DFT results

monoclinic Ag-Cu-Ni-Sn compound AgCu$_{4}$NiSn$_{2}$ (space group Pm), under biaxial strain of +2% in the (010) plane, other dimensions fixed by r²SCAN+rVV10 => density of states within about 0.2 eV of the Fermi energy 0.384 states/eV per atom
orthorhombic zirconium lead carbide (Zr$_{3}$PbC) (space group Cmcm), lattice fixed to that of Zr$_{3}$GaC by DFT (r2SCAN) => density of states within about 0.2 eV of the Fermi energy 0.476 states/eV per atom
orthorhombic copper cadmium mercury iodide (Cu$_{4}$CdHgI$_{8}$) (space group Amm2) by hybrid DFT (HSE06) => ΔE$_{f}$ -0.53 eV atom⁻¹
RbPbRhF6 (space group F-43m) by DFT (PBEsol) (remark: without LO-TO splitting) => highest-frequency Γ mode without LO–TO splitting 548 cm⁻¹
CoCuIn (space group I4mm), at 8 GPa by DFT (r2SCAN) => volumetric change -4.709 %
V4N (space group Pm-3m), +1% biaxial strain in the (110) plane by LDA (VWN) => density of states within about 0.2 eV of the Fermi energy 1.196 states/eV per atom
InGa5Te3Se3 (space group Cm), -0.5% biaxial strain in the (001) plane by r²SCAN+D3(BJ) => largest Te–ligand distance in the first coordination shell 2.814 Å, out-of-plane strain ε$_{⊥}$ for the (001) orientation 0.083 %
HfZr3S6Se2 (space group P3m1) by TM (remark: doubtful: the gap is so narrow that the bands may be inverted) => CBM effective mass 0.79 m₀
orthorhombic YBO$_{2}$Se (space group Cmc2$_{1}$), uniaxially strained by +2.4% along [010], zero transverse strain by AM05 => elastic strain energy 2.414 meV atom⁻¹, applied uniaxial stress (σ > 0 for tension) 1.642 GPa
tetragonal zinc tantalum oxide (ZnTa$_{2}$O$_{6}$) (space group P4$_{2}$/mnm) by DFT (PBEsol) => CBM effective mass 0.91 m₀
Ti4CdSiC2 (space group No. 187), keeping the Ti4InSiC2 lattice by hybrid DFT (HSE06) => calculated energy gap 0.00 eV
LaScO (space group P4/nmm) by MACE-MPA-0 (machine-learned potential) => lowest Γ-point phonon frequency excluding acoustic modes (imaginary reported as negative) 41.28 cm⁻¹
rhombohedral chromium fluoride (CrF$_{6}$) (space group R$\bar{3}$), ε$_{biax}$ = +0.75% in the (11$\bar{2}$0) plane by hybrid DFT (HSE06) => calculated energy gap 3.39 eV
orthorhombic Pt-Pd-In compound Pt$_{3}$Pd$_{2}$In (space group Fddd), 5 GPa by DFT (r2SCAN) => volume 15.5 A^3/atom
orthorhombic barium calcium cadmium phosphide (BaCaCdP$_{2}$) (space group Cmc2$_{1}$), lattice fixed to that of BaCaZnP$_{2}$ by SG4 => CBM effective mass 0.35 m₀
tetragonal CsRbNbCl$_{4}$Br$_{2}$ (space group I$\bar{4}$m2) by DFT (PBEsol) => volume 29.9 A^3/atom
trigonal Rh-Mg-Sn compound Rh$_{2}$Mg$_{2}$Sn (space group P$\bar{3}$m1) by PET-OMAD-S (machine-learned potential) => bulk modulus 100 GPa
tetragonal Sc-Ag-Au compound Sc$_{5}$AgAu$_{4}$ (space group P4/mmm) by PET-OMat-S (machine-learned potential) => bulk modulus 95 GPa
Sc2NiCu2 (space group I4/mmm) by r²SCAN+rVV10 => ΔE$_{f}$ -0.34 eV atom⁻¹
Ni2AuIn4 (space group R-3m) by DFT (r2SCAN) => ΔE$_{f}$ -0.17 eV atom⁻¹
rhombohedral HgZn$_{4}$S$_{2}$Se$_{3}$ (space group R3m) by DFT (PBEsol) => reciprocal of the direction-averaged inverse hole effective mass 0.239 m₀
trigonal Ti$_{2}$Sn$_{2}$SSe$_{7}$ (space group P3m1) by SOGGA => density of states within about 0.4 eV of the Fermi energy 0.550 states/eV per atom
CrMoP2 (space group P-6m2), P-6m2 order with 6% unlike pairs by PET-OMat-S (machine-learned potential) => volume 13.5 A^3/atom
SbAs5S3Se6 (space group Cm), -1.5% uniaxial strain along [100] by HSE06+D3(BJ) => calculated E$_{g}$^dir 0.858 eV